DFT results

Mn2SO5H2 (space group Pnma) by r2SCAN+U → mean Mn Bader volume 10.5 Å3, mean H Bader volume 2.4 Å3, mean S Bader volume 10.9 Å3, mean O Bader volume 14.5 Å3
Zn3Sc3N (space group Fd-3m) by DFT (r2SCAN) → mean Sc Bader volume 11.4 Å3, mean Zn Bader volume 19.2 Å3, mean N Bader volume 14.7 Å3
SnGaAg2Te4 (space group Fmm2) by r2SCAN+rVV10 → mean Ag Bader volume 25.2 Å3, mean Ga Bader volume 18.5 Å3, mean Sn Bader volume 29.9 Å3, mean Te Bader volume 40.1 Å3
NiFeP (space group P-62m) by DFT (r2SCAN) → mean Fe Bader volume 9.8 Å3, mean Ni Bader volume 10.1 Å3, mean P Bader volume 13.9 Å3
ZnCrMg14 (space group Amm2) by DFT (r2SCAN) → mean Mg Bader volume 13.1 Å3, mean Cr Bader volume 51.3 Å3, mean Zn Bader volume 37.3 Å3
Al2Ac2Ge (space group Cmcm) by DFT (r2SCAN) → mean Ac Bader volume 29.6 Å3, mean Al Bader volume 23.8 Å3, mean Ge Bader volume 35.3 Å3
Ag5MgSr6 (space group Immm) by DFT (r2SCAN) → mean Sr Bader volume 22.2 Å3, mean Mg Bader volume 34.9 Å3, mean Ag Bader volume 40.0 Å3
SnCu3Br2F6 (space group C2/m) by r2SCAN+U → mean Cu Bader volume 15.5 Å3, mean Sn Bader volume 9.4 Å3, mean Br Bader volume 36.0 Å3, mean F Bader volume 15.8 Å3
Bi2AgBa6I3 (space group C2/m) by r2SCAN+rVV10 → mean Ba Bader volume 32.1 Å3, mean Ag Bader volume 51.7 Å3, mean Bi Bader volume 61.6 Å3, mean I Bader volume 55.8 Å3
RhNi6Fe5 (space group Cmmm) by DFT (r2SCAN) → mean Fe Bader volume 10.6 Å3, mean Ni Bader volume 11.5 Å3, mean Rh Bader volume 14.8 Å3
Zn5Zr6Hf (space group Immm) by DFT (r2SCAN) → mean Hf Bader volume 21.0 Å3, mean Zr Bader volume 17.7 Å3, mean Zn Bader volume 20.5 Å3
OsC6N4H8Cl4 (space group P-1) by r2SCAN+rVV10 → mean Os Bader volume 13.2 Å3, mean C Bader volume 10.3 Å3, mean N Bader volume 11.0 Å3, mean H Bader volume 5.1 Å3, mean Cl Bader volume 29.4 Å3
AcCN2Cl (space group P21/m) by DFT (r2SCAN) → mean Ac Bader volume 22.2 Å3, mean C Bader volume 5.9 Å3, mean N Bader volume 16.0 Å3, mean Cl Bader volume 26.8 Å3
NiY6Sb2 (space group P-62m) by r2SCAN+rVV10 → mean Y Bader volume 20.4 Å3, mean Ni Bader volume 35.1 Å3, mean Sb Bader volume 41.9 Å3
RhRu2Y3 (space group P4/mmm) by DFT (r2SCAN) → mean Y Bader volume 14.4 Å3, mean Ru Bader volume 24.9 Å3, mean Rh Bader volume 24.8 Å3
K2CsSb2Br9 (space group P-3m1) by r2SCAN+rVV10 → mean Cs Bader volume 40.3 Å3, mean K Bader volume 26.1 Å3, mean Sb Bader volume 19.7 Å3, mean Br Bader volume 40.6 Å3